Crystal; Space group; Theory; Remark; Direction-averaged hole mass mh (harmonic mean) [m0]
FrNa2AsO4; I-42m; TASK; doubtful; 1.540